Computed values

At the r²SCAN+rVV10 level, WF6 adsorbed on OH-terminated amorphous SiO2 (4.1 OH nm⁻²) (surface cell area 1.45 nm²) (remark: one patch of a glass that a learned potential made; the slab has a lower form) shows a shortest distance from the molecule's F to the surface's H of 2.20 angstrom and a total Bader charge of the adsorbed molecule of -0.02 e.
According to r²SCAN+rVV10, MoOF4 adsorbed on a full inhibitor layer of (dimethylamino)trimethylsilane (bound by SiMe3(NMe2) + H* → SiC3H9* + C2H7N; 2.7 per nm²) on OH-terminated amorphous Al2O3 (7.2 OH nm⁻²) (surface cell area 1.11 nm²) (remark: one patch of a glass that a learned potential made; the slab has a lower form) has a shortest distance from the molecule's F to the surface's H of 1.77 angstrom, a shortest distance from the molecule's F to the surface's Al of 1.98 angstrom, a precursor Mo height above the top non-hydrogen atom of the undisturbed layer of -2.3 angstrom and a total Bader charge of the adsorbed molecule of -0.14 e.